Simulation summary

Ti3NiH (P42/mmc) by r2SCAN (remark: the magnetic order is undecided) -> largest atomic moment 0.39 μB, magnetisation 0.00 T, size of the spin polarisation at Fermi level 0.0 %, lead of parallel spins over the best other order -3 meV per magnetic atom
KCdP (#129) by r2SCAN+rVV10 -> energy of formation -0.48 eV/atom
Bi2SnSe4 (R3m) by r2SCAN+rVV10 -> volume 29.4 Å³/atom
Sr₂CaMgSn₂ (#115) by r2SCAN -> calculated least direct gap 0.69 eV